DFT results

r²SCAN predicts that Zr6ON6 (R3m) has a volume of 12.1 Å³/atom. r²SCAN predicts that the (111) facet of Cu3MnS4 (P-43m, cubic) (remark: may be polar) has a surface energy of 0.45 J/m2. HSE gives CuSiAsS (R3m) a volume of 19.3 Å³/atom. r²SCAN gives PtAsP (P213) a formation energy of -0.68 eV/atom.